compound; space group; case; theory; remark; result
MoO2Cl adsorbed on Mo(321); -; -; r²SCAN+rVV10//rev-vdW-DF2; the same calculation in rev-vdW-DF2 missed its lab check on binding energies; "harmonic free energy of adsorption at 10 Pa (200 °C) -5.62 eV; harmonic free energy of adsorption at 10 Pa (300 °C) -5.32 eV; harmonic free energy of adsorption at 10 Pa (400 °C) -5.02 eV"
Al3Sc (scandium trialuminide); Pm-3m; aluminum-on-scandium-site plus scandium monovacancy pair; DFT (r2SCAN); not checked against measurements; binding energy (positive if they attract) (Sc vacancy and Al on Sc's site) 0.01 eV
bare, unpassivated (0001) surface of the α polymorph of Al2O3; -; "surface Al atom (bonded to 3 O, and to N of the adsorbate; 0.5 Å above the adsorbate-free surface's top heavy atom) beside the adsorbed product of the step SiMe3(NMe2) → SiMe3* + NMe2*, θ = 0.73 nm⁻²"; HSE06 ΔSCF on r²SCAN+rVV10 geometries; "its lab check passed, but had no case like this; its calibration, in a metal, may not carry over; the product may have lower forms"; core-level Al 2p3/2 binding energy (from the vacuum level of the adsorbate-free surface, calibrated to one measured line) 77.02 eV
Si(001)/SiO2 interface, model 3; -; Si dangling bond (backed by three Si, a model of the Pb1 centre) near the interface, 1.0 Å into the Si from interface 1, total charge 0, reaction: Si-H → bare Si + H in a nearby bond; RPBE + transition-state theory with a kT/h prefactor; "one path at one site in one model; the same calculation in HSE06 missed its lab check"; "log10 of the zero-point-corrected forward rate per second (at 125 °C) -16.1; log10 of the zero-point-corrected forward rate per second (at 400 °C) -4.0; log10 of the zero-point-corrected reverse rate per second (at 125 °C) 7.3; log10 of the zero-point-corrected reverse rate per second (at 400 °C) 9.9"
gas-phase reaction MgCp2(NH3) → MgCp2 + NH3; -; -; a collision-limit estimate on CCSD(T)//PBE0-D3(BJ); not checked against measurements; "log10 of an upper bound on the high-pressure rate constant in s⁻¹ (200 °C) 12.1; log10 of an upper bound on the high-pressure rate constant in s⁻¹ (300 °C) 12.8"
gaseous PtCp(OH); -; name: (cyclopentadienyl)(hydroxo)platinum; ωB97X-D3(BJ); -; "shortest Pt-C distance (center to ligand) 2.074 Å; longest Pt-C distance (center to ligand) 2.768 Å; Pt-O distance 1.911 Å; Cp-Pt-O angle 158 degrees"
InGaZnO4 (amorphous, quench rate = 270 K/ps); -; O atom (bonded to 3 In at 2.11 to 2.13 Å), quenched sample no. 5, free of defects; DFT (r2SCAN); "such values missed their lab check; a learned potential made the glass"; "quadrupole coupling C_Q of ¹⁷O 5.71 MHz; field-gradient asymmetry η 0.10"
first transition state for Si-N bond cleavage by HF with H3O⁺ in the SiCN cluster model Si(NH2)3-NHCH3 in water; -; "3 further explicit waters, etchant at 1 mol/L, its parts already together, associative path; at this point: Si-O forms"; B3LYP-D4/C-PCM; -; "Si-N distance (bond to the leaving group) 1.842 Å; magnitude of the imaginary frequency 115 cm-1; Si-O distance (forming bond) 2.678 Å; angle between the forming bond and the bond to the leaving group 166 degrees"
CoSi2 (cobalt disilicide); -; (1 5 3) face, fluorite structure, unreconstructed, vicinal to (111), terraces terminated by a complete Si-Co-Si trilayer, most stable edge termination in PBEsol at mid-range chemical potentials, lowest-coordinated atom 5-fold Si, Si excess of 1 per period relative to bulk plus terraces; LDA on rescaled PBEsol geometries; not checked against measurements; surface energy (chemical potentials midway between the pure elements' limits) 2.2 J/m²
5-cation-layer free-standing (111) slab of cubic P-43m ZrO2; -; each surface carrying 2 added H2O per 45 Å²; r²SCAN+rVV10; "not checked against measurements; the film left that phase as it relaxed, and what it became depends on the search; sensitive to the arrangement of H"; "mean bond length of OH bound to 3 cations (at the face with the lower vacuum level) 2.42 Å; mean Bader charge of OH bound to 3 cations (at the face with the lower vacuum level) -0.72 e; mean bond length of H2O bound to 1 cation (at the face with the lower vacuum level) 2.32 Å; mean Bader charge of H2O bound to 1 cation (at the face with the lower vacuum level) 0.01 e"
gaseous SiOFBr; -; name: bromofluorooxosilicon; ωB97M-V//ωB97X-D3(BJ); -; "O 2p share of the orbital emptied by vertical ionization 80 %; Br 4p share of the orbital emptied by vertical ionization 13 %; root-mean-square radius of the orbital emptied by vertical ionization 1.4 Å"
gaseous H2O2; -; name: hydrogen peroxide; PBE0-D3(BJ)//ωB97X-D3(BJ); -; "vertical ionization energy 11.47 eV; adiabatic ionization energy 10.33 eV"